ZnCd₂Te₃ in Cmc2₁, No. 36 / AM05 / calculated band-gap energy: 0.9 eV
ordered Ba₀.₅Ca₀.₅HfO₃ in Imm2, No. 44, using the SrCaHf₂O₆ cell parameters / GW (G₀W₀@PBEsol) / calculated band-gap energy: 5.8 eV
FeRhCoSi in F4̄3m, No. 216, +2% [001] uniaxial strain, lateral dimensions fixed / HSE06 hybrid DFT / calculated band-gap energy: 0.0 eV
ordered Zn₀.₅Cd₀.₅I₂ in P222₁, No. 17, using the ZnCdAt₄ cell parameters / optB88-vdW / calculated band-gap energy: 2.3 eV
AlSiO₃ in P3̄1m, No. 162 / DD-PBE0+SOC / calculated band-gap energy: 8.4 eV
Cu2CdSiSe2Te2 in Fmm2, on the lattice of Cu2ZnSiSe2Te2 / DFT (PBEsol) / calculated band-gap energy: 0.3 eV
LaSc₂NS₂ in P3̄m1, No. 164 / r2SCAN meta-GGA / calculated band-gap energy: 0.0 eV
beta-silicon nitride in P6₃/m, No. 176, +1% isotropic strain within the (0001) plane / TPSSh / calculated band-gap energy: 5.4 eV; vs lab value: unstrained Si3N4 (amorphous): band gap 5.0 eV (stoichiometric)
MgRu₂Al₃ in P4/mmm, No. 123 / HSE06 hybrid DFT / calculated band-gap energy: 0.0 eV
MoRu3Co2 in P-6m2 / HISS / calculated band-gap energy: 0.0 eV
MgSe2 in C2/m / HSE03 / calculated band-gap energy: 0.3 eV
RuRh2Zn in P4/mmm / PBEsol+DMFT / calculated band-gap energy: 0.0 eV
Pt₄NiAu in P4/mmm, No. 123 / DFT-LDA / calculated band-gap energy: 0.0 eV
ZnGaNO in Pmc21, on the lattice of ZnAlNO / TASK / calculated band-gap energy: 2.6 eV
LT-TiPtGe, -1.6% isotropic strain within the (001) plane / PBEsol+SOC / calculated band-gap energy: 0.6 eV
ordered ZrPtSe₃.₅Te₀.₅ in P3m1, No. 156, [11̄00] axis strained uniaxially by +1% / r2SCAN+D3(BJ) / calculated band-gap energy: 0.0 eV